Calculated properties

An O atom (bonded to 2 In and 1 Ga; 3.84 Å from the defect) at interstitial H (charge -1; as H on metal; nearest metals In at 1.8 Å, In at 1.9 Å, Zn at 3.0 Å, In at 3.2 Å and Ga at 3.2 Å) in a-InGaZnO (In:Ga:Zn = 3:2:1) was studied in r2SCAN (remark: such values missed their lab check; a learned potential made the glass; usually not the lowest form at this charge; includes a lasting rearrangement of the glass), where its ¹⁷O quadrupole coupling constant (C_Q) equals 2.74 MHz and its EFG asymmetry parameter η equals 0.80.
An O atom (bonded to 2 Ga and 1 Zn; 3.24 Å from the defect) at an O vacancy (charge 0; the missing O was bonded to 2 Ga and 1 Zn; nearest metals Ga at 1.4 Å, Ga at 1.5 Å, Zn at 2.1 Å, Zn at 3.1 Å and Ga at 3.1 Å) in Ga-Zn-O in the amorphous phase (Ga:Zn at. ratio 2:1) was studied in HSE06 on r2SCAN geometries (remark: such values missed their lab check; a learned potential made the glass), where its ¹⁷O quadrupole coupling constant (C_Q) equals 5.41 MHz.
An O atom (bonded to 2 Ga and 1 Zn; to 2 Ga and 2 Zn without the defect; 3.39 Å from the defect) at two interstitial H from a split H2 (charge 0; as one H on metal and a hydroxyl; the metals nearest to either H are Zn at 1.6 Å, Ga at 2.5 Å, Zn at 2.5 Å, Ga at 3.2 Å and In at 3.7 Å) in InGaZnO₄ (amorphous, low density, 4.75 g/cm³) was studied in r2SCAN (remark: such values missed their lab check; a learned potential made the glass), where its ¹⁷O quadrupole coupling constant (C_Q) equals 4.25 MHz and its EFG asymmetry parameter η equals 0.67.
Within r2SCAN, an O atom (bonded to 1 Ga and 3 Zn; 2.83 Å from the defect) at an O vacancy (charge 0; the missing O was bonded to 1 Ga and 3 Zn; nearest metals Zn at 1.2 Å, Ga at 1.4 Å, Zn at 3.0 Å, Zn at 3.2 Å and Ga at 3.2 Å) in a-InGaZnO (In:Ga:Zn = 1:3:2) (remark: such values missed their lab check; a learned potential made the glass; includes a lasting rearrangement of the glass) is found to have a ¹⁷O quadrupole coupling constant (C_Q) of -2.53 MHz and an EFG asymmetry parameter η of 0.58.
Within LAK on r2SCAN geometries, an O atom (bonded to 3 In and 1 Ga; 3.46 Å from the defect) at interstitial H (charge +1; as a hydroxyl; nearest metals Ga at 2.4 Å, Ga at 2.4 Å, Ga at 2.4 Å, In at 2.8 Å and In at 2.9 Å) in In-Ga-O in the amorphous phase (In:Ga at. ratio 2:1) (remark: such values missed their lab check; a learned potential made the glass) is found to have a ¹⁷O quadrupole coupling constant (C_Q) of -2.23 MHz.
An O atom (bonded to 2 In and 1 Zn; 3.79 Å from the defect) at interstitial H (charge -1; as a hydroxyl; nearest metals Zn at 2.5 Å, Zn at 2.6 Å, Zn at 2.7 Å, Zn at 2.7 Å and In at 2.9 Å) in In-Zn-O in the amorphous phase (In:Zn at. ratio 1:3) was studied in r2SCAN (remark: such values missed their lab check; a learned potential made the glass; it may ionize in a larger cell; metals trap two of the electrons, and in HSE06 such forms are almost never as stable as charge +1; includes a lasting rearrangement of the glass), where its ¹⁷O quadrupole coupling constant (C_Q) equals 4.66 MHz and its EFG asymmetry parameter η equals 0.22.
Within r2SCAN, an O atom (bonded to 1 In and 2 Ga at 1.86 to 2.12 Å) in a-InGaZnO (In:Ga:Zn = 2:3:1) (sample 6, generated by quenching, no defect introduced) (remark: such values missed their lab check; a learned potential made the glass) is found to have a ¹⁷O quadrupole coupling constant (C_Q) of 3.20 MHz and an EFG asymmetry parameter η of 0.48.
An O atom (neighbours Zn at 1.99 Å (which has 4 O), Zn at 2.04 Å (4 O), Zn at 2.06 Å (4 O), In at 2.21 Å (5 O); 3.72 Å from the defect) at interstitial H (charge -1; as H on metal; nearest metals Zn at 1.7 Å, Zn at 1.7 Å, Zn at 2.5 Å, Zn at 2.7 Å and In at 3.0 Å) in a-InGaZnO (In:Ga:Zn = 2:1:3) was studied in r2SCAN (remark: such values missed their lab check; a learned potential made the glass; usually not the lowest form at this charge; includes a lasting rearrangement of the glass), where its ¹⁷O quadrupole coupling constant (C_Q) equals -0.91 MHz and its EFG asymmetry parameter η equals 0.56.
Within r2SCAN, an O atom (bonded to 3 In and 1 Ga; 3.29 Å from the defect) at an O vacancy (charge +2; the missing O was bonded to 2 In and 1 Ga; nearest metals Ga at 2.1 Å, In at 2.2 Å, In at 2.3 Å, In at 3.2 Å and Zn at 3.3 Å) in a-InGaZnO (In:Ga:Zn = 3:1:1) (remark: such values missed their lab check; a learned potential made the glass; includes a lasting rearrangement of the glass) is found to have a ¹⁷O quadrupole coupling constant (C_Q) of 2.80 MHz and an EFG asymmetry parameter η of 0.59.
An O atom (bonded to 3 In and 1 Zn at 2.00 to 2.43 Å) in In-Zn-O in the amorphous phase (In:Zn at. ratio 5:1) (sample 4, generated by quenching, no defect introduced) was studied in r2SCAN (remark: such values missed their lab check; a learned potential made the glass), where its ¹⁷O quadrupole coupling constant (C_Q) equals 5.57 MHz and its EFG asymmetry parameter η equals 0.03.
Within r2SCAN, an O atom (bonded to 3 Ga at 1.89 to 1.96 Å) in In-Ga-O in the amorphous phase (In:Ga at. ratio 1:2) (sample 4, generated by quenching, no defect introduced) (remark: such values missed their lab check; a learned potential made the glass) is found to have a ¹⁷O quadrupole coupling constant (C_Q) of 5.87 MHz and an EFG asymmetry parameter η of 0.37.
Within HSE06 on r2SCAN geometries, an O atom (bonded to 3 Ga; 2.84 Å from the defect) at an O vacancy (charge 0; the missing O was bonded to 2 Ga and 1 Zn; nearest metals Zn at 1.5 Å, Ga at 1.9 Å, Ga at 2.4 Å, Ga at 2.9 Å and Zn at 3.2 Å) in amorphous Ga-Zn oxide (Ga:Zn = 1:2) (remark: such values missed their lab check; a learned potential made the glass; includes a lasting rearrangement of the glass) is found to have a ¹⁷O quadrupole coupling constant (C_Q) of 6.38 MHz.
Within r2SCAN, an O atom (bonded to 1 In, 1 Ga and 2 Zn; 3.07 Å from the defect) at interstitial H (charge -1; as a hydroxyl; nearest metals Zn at 2.5 Å, In at 2.7 Å, In at 2.8 Å, In at 3.0 Å and Zn at 3.1 Å) in a-InGaZnO (In:Ga:Zn = 2:1:2) (remark: such values missed their lab check; a learned potential made the glass; metals trap two of the electrons, and in HSE06 such forms are almost never as stable as charge +1; includes a lasting rearrangement of the glass) is found to have a ¹⁷O quadrupole coupling constant (C_Q) of 2.60 MHz and an EFG asymmetry parameter η of 0.82.
Within HSE06 on r2SCAN geometries, an O atom (bonded to 3 In and 1 Ga at 2.00 to 2.25 Å) in a-InGaZnO (In:Ga:Zn = 5:1:3) (sample 6, generated by quenching, no defect introduced) (remark: such values missed their lab check; a learned potential made the glass) is found to have a ¹⁷O quadrupole coupling constant (C_Q) of 4.32 MHz.
An O atom (bonded to 2 In and 2 Zn; 2.64 Å from the defect) at an O vacancy holding one H (charge +1; as H on metal; the missing O was bonded to 1 In, 1 Ga and 2 Zn; nearest metals Ga at 1.8 Å, Zn at 2.2 Å, In at 2.5 Å, Zn at 2.9 Å and Ga at 3.2 Å) in a-InGaZnO (In:Ga:Zn = 1:1:2) was studied in r2SCAN (remark: such values missed their lab check; a learned potential made the glass), where its ¹⁷O quadrupole coupling constant (C_Q) equals -2.58 MHz and its EFG asymmetry parameter η equals 0.80.
An O atom (bonded to 4 Zn at 1.93 to 2.10 Å) in Ga-Zn-O in the amorphous phase (Ga:Zn at. ratio 1:5) (sample 3, generated by quenching, no defect introduced) was studied in r2SCAN (remark: such values missed their lab check; a learned potential made the glass), where its ¹⁷O quadrupole coupling constant (C_Q) equals -2.30 MHz and its EFG asymmetry parameter η equals 0.53.
An O atom (bonded to 3 Ga; 2.99 Å from the defect) at interstitial H (charge -1; as a hydroxyl; nearest metals Ga at 2.4 Å, Ga at 2.6 Å, Zn at 2.6 Å, Ga at 2.7 Å and Zn at 2.9 Å) in Ga-Zn-O in the amorphous phase (Ga:Zn at. ratio 5:1) was studied in r2SCAN (remark: such values missed their lab check; a learned potential made the glass; metals trap two of the electrons; includes a lasting rearrangement of the glass), where its ¹⁷O quadrupole coupling constant (C_Q) equals 6.05 MHz and its EFG asymmetry parameter η equals 0.10.
An O atom (bonded to 4 In; 3.76 Å from the defect) at an O vacancy (charge 0; the missing O was bonded to 3 In; nearest metals In at 1.7 Å, In at 2.1 Å, In at 2.5 Å, In at 3.1 Å and In at 3.1 Å) in a-InGaZnO (In:Ga:Zn = 4:1:1) was studied in r2SCAN (remark: such values missed their lab check; a learned potential made the glass; it may ionize in a larger cell), where its ¹⁷O quadrupole coupling constant (C_Q) equals -2.59 MHz and its EFG asymmetry parameter η equals 0.87.
An O atom (bonded to 3 Ga; 2.73 Å from the defect) at an O vacancy (charge +2; the missing O was bonded to 3 Ga; nearest metals Ga at 2.2 Å, Ga at 2.3 Å, Ga at 2.3 Å, Ga at 3.4 Å and In at 3.4 Å) in In-Ga-O in the amorphous phase (In:Ga at. ratio 1:5) was studied in LAK on r2SCAN geometries (remark: such values missed their lab check; a learned potential made the glass), where its ¹⁷O quadrupole coupling constant (C_Q) equals 5.23 MHz.
Within LAK on r2SCAN geometries, an O atom (bonded to 2 In and 2 Zn; 3.31 Å from the defect) at an O vacancy (charge +2; the missing O was bonded to 2 Ga and 1 Zn; nearest metals Ga at 1.8 Å, Zn at 1.9 Å, Ga at 2.7 Å, In at 3.1 Å and Zn at 3.1 Å) in amorphous In-Ga-Zn oxide (In:Ga:Zn = 1:3:6) (remark: such values missed their lab check; a learned potential made the glass) is found to have a ¹⁷O quadrupole coupling constant (C_Q) of 3.29 MHz.
Within LAK on r2SCAN geometries, an O atom (bonded to 2 In and 2 Zn; 3.03 Å from the defect) at an O vacancy (charge +2; the missing O was bonded to 4 Zn; nearest metals Zn at 2.2 Å, Zn at 2.2 Å, Zn at 2.3 Å, Zn at 2.6 Å and In at 2.9 Å) in amorphous In-Zn oxide (In:Zn = 1:5) (remark: such values missed their lab check; a learned potential made the glass) is found to have a ¹⁷O quadrupole coupling constant (C_Q) of -1.30 MHz.
An O atom (bonded to 3 In and 1 Ga; 3.89 Å from the defect) at an O vacancy holding one H (charge +1; as H on metal; the missing O was bonded to 3 In and 1 Ga; nearest metals In at 2.0 Å, In at 2.1 Å, Ga at 2.1 Å, In at 2.7 Å and Ga at 3.7 Å) in In-Ga-O in the amorphous phase (In:Ga at. ratio 3:1) was studied in r2SCAN (remark: such values missed their lab check; a learned potential made the glass), where its ¹⁷O quadrupole coupling constant (C_Q) equals 1.48 MHz and its EFG asymmetry parameter η equals 0.46.
An O atom (bonded to 1 Ga and 3 Zn; 3.71 Å from the defect) at an O vacancy (charge +2; the missing O was bonded to 2 In and 2 Zn; nearest metals Zn at 2.2 Å, In at 2.2 Å, Zn at 2.6 Å, In at 2.6 Å and Ga at 3.3 Å) in a-InGaZnO (In:Ga:Zn = 5:1:6) was studied in HSE06 on r2SCAN geometries (remark: such values missed their lab check; a learned potential made the glass), where its ¹⁷O quadrupole coupling constant (C_Q) equals -2.01 MHz.
Within HSE06 on r2SCAN geometries, an O atom (neighbours Ga at 1.81 Å (which has 4 O), Ga at 1.92 Å (5 O), Ga at 2.09 Å (4 O); 2.53 Å from the defect) at an O vacancy with one H 3.0 Å away (charge -1; as H on metal; the missing O was bonded to 3 Ga; the metals nearest to the vacant site are Ga at 1.0 Å, Ga at 1.8 Å, Ga at 2.5 Å, Ga at 3.0 Å and Ga at 3.2 Å) in Ga₂O₃ in the amorphous phase (remark: such values missed their lab check; a learned potential made the glass; metals trap two of the electrons; includes a lasting rearrangement of the glass) is found to have a ¹⁷O quadrupole coupling constant (C_Q) of -4.36 MHz and an EFG asymmetry parameter η of 0.69.